Calculated properties

WC gives Fe1 Mn1 Sn2 (Fm-3m) a density of states N(E) averaged over approximately EF ± 0.2 eV of 0.912 states/eV per atom, a ⟨vF⟩ of 3.212 10⁵ m/s, a spin polarization around the Fermi energy of -51.50 % and a highest spin magnetic moment among all atomic sites of 2.701 Bohr magnetons.
LDA predicts that Al2 S1 Se3 Tl2 (P3m1) (-3% biaxial strain in the (0001) plane) (remark: without LO-TO splitting) has a top zone-centre optical mode of 410 cm⁻¹.
r2SCAN gives Si4 Ti3 W1 (Pmm2) a calculated bandgap energy of 0.00 eV.
PBEsol predicts that Cd1 Mg3 S3 Te1 (R3m) (+1% uniaxial strain along [11-20]) has a static εr of 8.0.
PBEsol gives NiPtBr6 (R-3) (remark: not the ground state; without LO-TO splitting) a top zone-centre optical mode of 216 cm⁻¹.
r2SCAN gives Ni2 Sc3 Zn1 (P4/mmm) a density of states N(E) averaged over approximately EF ± 0.4 eV of 0.648 states/eV per atom and a maximum zone-centre phonon frequency ω_max of the modelled cell of 264.3 cm⁻¹.
PBEsol predicts that Ba1 O18 Sr5 Zr6 (P-6m2) (remark: doubtful: the cell and its end members may not have kept one structure) has a ΔE_mix vs. P63/mmc BaZrO3 and P63/mmc SrZrO3 of -0.636 meV per atom.
PBEsol gives Ac1 Ag1 O1 S1 (P4/nmm) (on the lattice of AcAgOSe) a lowest ω_opt(Γ) (< 0 if imaginary) of 27.21 cm⁻¹.
r2SCAN predicts that As6 C6 Fe1 Mn2 (P-31m) has a ΔHf of 1.16 eV per atom.
HSE06 gives Ir1 Mg1 Ni1 Sc1 (F-43m) a ΔHf of -0.64 eV per atom.
PBEsol gives Ga5 Ir1 La1 (P4/mmm) (on the lattice of LaCoGa5) (remark: without LO-TO splitting) a top zone-centre optical mode of 249 cm⁻¹.
r2SCAN predicts that Bi1 N1 Y2 (P4/nmm) (-2% biaxial strain in the (110) plane) has an a-axis length of 4.514 Å, a c of 8.881 Å, a D_calc of 7.358 g/cm^3, an average nearest-neighbor distance of 2.474 Å, a min. Bi–1NN distance of 3.153 Å and a d_max from Bi to its first coordination shell of 3.845 Å.